Calculated properties

Task: estimate the HISS result for ZnMoN2 (P-3m1, trigonal) (remark: doubtful: it includes the strain energy of another functional's geometry).
Answer: energy per atom referenced to the P63/mmc atomic arrangement 404.2 meV/atom